Computed values

- Bi4Ti3O12 (space group Pc, monoclinic), vanadium-on-Ti substitution, site 2a at 0.58 0.25 0.36: r2SCAN with HSE06 band edges unpaired electron number in the q = +1 state 0.00, unpaired electron number in the q = 0 state 1, unpaired electron number in the q = -1 state 2, unpaired electron number in the q = -2 state 3
- SiSe2 (space group P2_1/c, monoclinic), Si interstitial (Si_{i}): r2SCAN+rVV10 with HSE06 band edges unpaired electron number in the q = +2 state 0.00, unpaired electron number in the q = +1 state 1, unpaired electron number in the q = 0 state 0.00, unpaired electron number in the q = -1 state 1, unpaired electron number in the q = -2 state 0.00
- GeTa2O6 (space group Cc, monoclinic), O vacancy (V_{O}), site 4a at 0.42 0.42 0.08: r2SCAN with HSE06 band edges unpaired electron number in the q = +2 state 0.00, unpaired electron number in the q = +1 state 1, unpaired electron number in the q = 0 state 0.00
- cubic Ca2Ge, Ga-on-Ge substitution (Ga_{Ge}): r2SCAN with HSE06 band edges unpaired electron number in the q = +1 state 2, unpaired electron number in the q = 0 state 1, unpaired electron number in the q = -1 state 0.00
- hexagonal CdSe, Ni-on-Cd substitution (Ni_{Cd}): r2SCAN+rVV10 with HSE06 band edges unpaired electron number in the q = +1 state 3, unpaired electron number in the q = 0 state 2
- AgCu3O2 (space group R-3m, rhombohedral), Cu interstitial (Cu_{i}): r2SCAN with HSE06 band edges unpaired electron number in the q = +1 state 0.00, unpaired electron number in the q = 0 state 1
- MgZnSe2 (space group P3m1, trigonal), Se-on-Zn antisite (Se_{Zn}): r2SCAN+rVV10 with HSE06 band edges (remark: further charges may be stable) unpaired electron number in the q = +2 state 0.00, unpaired electron number in the q = +1 state 1, unpaired electron number in the q = 0 state 0.00, unpaired electron number in the q = -2 state 0.00
- MgZn4Se5 (space group P3m1, trigonal), Zn vacancy (V_{Zn}), site 1b at 1/3 2/3 0.7: r2SCAN with HSE06 band edges unpaired electron number in the q = +2 state 0.00, unpaired electron number in the q = -1 state 1, unpaired electron number in the q = -2 state 0.00
- MgAl2Se4 (space group R-3m), F on Se's site, site 6c at 0 0 0.3: r2SCAN+rVV10 with HSE06 band edges unpaired electron number in the q = +1 state 0.00, unpaired electron number in the q = 0 state 1, unpaired electron number in the q = -1 state 0.00
- BaLaAgSe2S (space group Cmcm), Mg on La's site: r2SCAN+rVV10 with HSE06 band edges (remark: further charges may be stable) unpaired electron number in the q = 0 state 1, unpaired electron number in the q = -1 state 0.00
- Ba2InO3F (space group P4/nmm), Mg on In's site: r2SCAN with HSE06 band edges (remark: further charges may be stable) unpaired electron number in the q = 0 state 1, unpaired electron number in the q = -1 state 0.00
- Sr2InTaO6 (space group C2/m), N on O's site, site 8j at 0.04 0.26 0.3: r2SCAN with HSE06 band edges unpaired electron number in the q = +3 state 0.00, unpaired electron number in the q = +2 state 1, unpaired electron number in the q = 0 state 1, unpaired electron number in the q = -1 state 0.00
- ZrF4 (space group P2_1/c, monoclinic), Cl-on-F substitution (Cl_{F}), site 4e at 0.14 0.66 0.52: r2SCAN with HSE06 band edges (remark: further charges may be stable) unpaired electron number in the q = +4 state 0.00, unpaired electron number in the q = +2 state 0.00, unpaired electron number in the q = +1 state 1, unpaired electron number in the q = 0 state 0.00
- BaMg(CO3)2 (space group R-3, rhombohedral), Ni-on-Mg substitution (Ni_{Mg}): r2SCAN with HSE06 band edges unpaired electron number in the q = +2 state 0.00, unpaired electron number in the q = +1 state 1, unpaired electron number in the q = 0 state 2, unpaired electron number in the q = -1 state 1, unpaired electron number in the q = -2 state 0.00, unpaired electron number in the q = -4 state 0.00
- K2SeBr6 (space group P4/mnc, tetragonal), Br interstitial (Br_{i}): r2SCAN+rVV10 with HSE06 band edges unpaired electron number in the q = +1 state 0.00, unpaired electron number in the q = 0 state 1, unpaired electron number in the q = -1 state 0.00
- chalcopyrite ZnGeAs2 (space group I-42d, tetragonal), O-on-As substitution (O_{As}): r2SCAN with HSE06 band edges unpaired electron number in the q = 0 state 1, unpaired electron number in the q = -1 state 0.00
- HgCd3S4 (space group P-43m, cubic), S interstitial (S_{i}): r2SCAN+rVV10 with HSE06 band edges unpaired electron number in the q = +2 state 0.00, unpaired electron number in the q = +1 state 1, unpaired electron number in the q = 0 state 0.00
- 10H-SiC (space group P3m1, trigonal), C vacancy (V_{C}), site 1a at 0 0 0.48: r2SCAN with HSE06 band edges unpaired electron number in the q = +2 state 0.00, unpaired electron number in the q = +1 state 1, unpaired electron number in the q = 0 state 0.00, unpaired electron number in the q = -1 state 1, unpaired electron number in the q = -2 state 0.00
- GaAl3N4 (space group Cm), N vacancy, site 2a at 0.44 0 0.76: r2SCAN with HSE06 band edges unpaired electron number in the q = +3 state 0.00, unpaired electron number in the q = +2 state 1, unpaired electron number in the q = +1 state 0.00, unpaired electron number in the q = 0 state 1, unpaired electron number in the q = -1 state 0.00
- rutile (TiO2), Cu-on-Ti substitution (Cu_{Ti}): r2SCAN with HSE06 band edges (remark: further charges may be stable) unpaired electron number in the q = -1 state 2, unpaired electron number in the q = -2 state 1, unpaired electron number in the q = -3 state 0.00
- monoclinic Ba2MgSi2O7, N-on-O substitution (N_{O}), site 4e at 0 0.33 0.25: r2SCAN with HSE06 band edges unpaired electron number in the q = +1 state 2, unpaired electron number in the q = 0 state 1, unpaired electron number in the q = -1 state 0.00
- NaLuS2 (space group R-3m, rhombohedral), Zr-on-Lu substitution (Zr_{Lu}): r2SCAN with HSE06 band edges (remark: further charges may be stable) unpaired electron number in the q = +1 state 0.00, unpaired electron number in the q = 0 state 1
- 2H-CuScO2, Sc-on-Cu antisite (Sc_{Cu}): r2SCAN with HSE06 band edges (remark: further charges may be stable) unpaired electron number in the q = +2 state 0.00, unpaired electron number in the q = +1 state 1, unpaired electron number in the q = 0 state 0.00, unpaired electron number in the q = -1 state 1, unpaired electron number in the q = -2 state 0.00, unpaired electron number in the q = -4 state 0.00
- BaGa(BO3)F2 (space group P6_3/m, hexagonal), Mg-on-Ga substitution (Mg_{Ga}): r2SCAN with HSE06 band edges (remark: further charges may be stable) unpaired electron number in the q = 0 state 1, unpaired electron number in the q = -1 state 0.00